First-principles data

crystal	symmetry	system	method	remark	result
Mg3AlHfTi3N8	R-3m	(01-12) surface	DFT (r2SCAN)	-	surface energy per unit area 1.30 J m-2
AuBiNa2	Cmcm	-	r2SCAN+rVV10	-	magnetic moment 0.00 Bohr magnetons per atom
Ag3Se4Ta	P-43m	temperature: 900, bands: hse06, carriers: electrons, doping: 19	phonons at Γ and the response to a field (r2SCAN+rVV10)	-	ε_static as supplied to AMSET 5.5; effective polar-optical-phonon (POP) energy 23 meV
Al12AuY4	Im-3m	-	DFT (r2SCAN)	-	magnetic moment 0.00 Bohr magnetons per atom
Ba2CdO6Ta	Fm-3m	(331) surface	r2SCAN+rVV10	-	surface energy per unit area 1.13 J m-2
gamma-N3Nb4	I4/mmm	-	DFT (r2SCAN)	-	line resistivity at 8 nm linewidth and 300 K (square cross-section, r2SCAN) 45.6 micro-ohm cm
Ba3O2	P4/nmm	-	rev-vdW-DF2	-	atomic volume 26.9 Å3/atom
C (carbon)	Immm	-	AMSET without the carriers' screening of phonons (r2SCAN's bands fitted to HSE06's, with spin-orbit coupling)	-	AMSET-calculated mobility at 600 K for an electron concentration of 10¹⁹ cm⁻³ 22 cm²/Vs
PbSr2	Fm-3m	temperature: 300	Boltzmann equation in r2SCAN	-	average lattice thermal conductivity at 300 K (r2SCAN) 2.79 W/(m·K); lowest directional κL at 300 K (r2SCAN, phonon BTE) 2.79 W/(m·K); ratio of κL in the most conductive direction to that in the least conductive at 300 K (Boltzmann transport, r²SCAN) 1.00; ⟨Γ/ω⟩ (phonon BTE, r2SCAN, 300 K) 2.03 %; off-diagonal share of the lattice thermal conductivity at 300 K from r2SCAN Boltzmann transport 4.47 %
PbSn3O8	P2/m	(100) surface	r2SCAN+rVV10	-	surface energy per unit area 1.40 J m-2
Na2LiMnF5	Ima2	(100) surface	r2SCAN+U	-	ionization potential 4.50 eV
BaNbSe4Ta	Pbcm	temperature: 600, bands: hse06, carriers: holes, doping: 19	perturbation theory (r2SCAN)	-	ε_inf specified in the AMSET settings 11.9
Pt3Se4	R-3m	(0001) surface	r2SCAN+rVV10	-	surface energy per unit area 0.30 J m-2
OSc8	P-3m1	-	DFT (r2SCAN)	-	theoretical energy gap 0.00 eV
Bi2Te4V	R-3m	-	r2SCAN+rVV10	-	G 20 GPa; Young's modulus 51 GPa
CoFeLi2O4	R-3m	-	r2SCAN+U	the magnetic order is undecided	magnetic moment 0.62 Bohr magnetons per atom